First-principles data

We ran PBEsol on Sc2InF9 (Cmmm, no. 65) (remark: doubtful) and found that its orientationally averaged effective hole mass (harmonic average) is 3.664 m_e.

When ZnK2H2Br2 (P4/mmm, no. 123) is calculated with PBE+D3(BJ), the orientationally averaged effective hole mass (harmonic average) is 0.713 m_e.

We ran PBEsol on Zn3CaO4 (Pmm2, no. 25) (remark: doubtful: it relaxed to a cell whose proportions differ from the given one's by over 8%) and found that its orientationally averaged effective hole mass (harmonic average) is 4.142 m_e and its relative energy vs. I-42m ordering is 12.34 meV atom⁻¹.

We ran LDA on SnZn3O4 (Cm) (remark: doubtful) and found that its orientationally averaged effective hole mass (harmonic average) is 1.659 m_e.

When HZO (Pc, no. 7) (-1.5% (001) biaxial strain) is calculated with PBEsol, the orientationally averaged effective hole mass (harmonic average) is 2.141 m_e, the E_strained − E_unstrained is 7.900 meV atom⁻¹ and the mean in-plane stress (negative in compression) is -7.425 GPa.

When a two-dimensional crystal of germanium(II) oxide is calculated with PBEsol, the orientationally averaged effective hole mass (harmonic average) is 6.613 m_e and the maximum phonon frequency at Γ (simulation cell) is 573.1 1/cm.

When SnHfS3O (Cm, no. 8) (under uniaxial strain of +3.6% in the [010] direction) is calculated with r2SCAN, the orientationally averaged effective hole mass (harmonic average) is 1.231 m_e, the E_strained − E_unstrained is 10.82 meV atom⁻¹ and the uniaxial stress (tension positive) is 4.579 GPa.

We ran GLLB-SC on CdInGaSe4 (I-4) (-4.5% biaxial strain in the (110) plane) and found that its orientationally averaged effective hole mass (harmonic average) is 0.303 m_e.